* Cu2BiSbS4 (P21/m), -1.2% uniaxial strain along [010]: PET-OMat-S+D3(BJ) (machine-learned potential) energy relative to the unstrained cell 0.582 meV/atom, uniaxial stress, positive in tension -0.777 GPa
* CoCu2 (I4/mmm): rSCAN density of states within about 0.2 eV of the Fermi level 0.678 states/eV per atom, mean Fermi velocity 4.036 10⁵ m/s, spin polarisation near the Fermi level -59.56 %, largest spin moment on one atom 1.904 μB
* trigonal Cd4HgS5 (P3m1, trigonal), +1.6% axial strain in the [0001] direction: PET-OMAD-S (machine-learned potential) energy relative to the unstrained cell 1.368 meV/atom, uniaxial stress, positive in tension 1.089 GPa
* trigonal Al2AsSb (P3m1, trigonal), ε_biax = -2% in the (0001) plane: PET-OMat-S (machine-learned potential) lowest optical phonon at the zone centre (negative if imaginary) 33.93 cm⁻¹